Computed values

## 4H-SiC, nearest-neighbor Cl_C–P_Si pair, 4H polytype, charge +1, spin 1/2, on the hexagonal site of C and the hexagonal site of Si, about Cs symmetry, nucleus: C with 4 Si at 1.83 to 1.90 Å, 1.83 Å from the atom with the most spin
r2SCAN on HSE06 geometries results
remark: in a test radical the isotropic part was over 25% off the all-electron value
carbon-13 contact hyperfine coupling: 30.4 MHz
anisotropic ¹³C HFC A_aniso (A∥ = A_iso + 2A_aniso): 1.53 MHz

## diamond (C), Re_C, charge +1, spin 1, about Td symmetry, nucleus: C with 4 C at 1.52 to 1.55 Å, 3.93 Å from the atom with the most spin, mean of 12 alike
PBEsol on HSE06 geometries results
carbon-13 contact hyperfine coupling: 1.72 MHz
anisotropic ¹³C HFC A_aniso (A∥ = A_iso + 2A_aniso): 0.55 MHz
Voronoi spin population of the atom: 0.005 electrons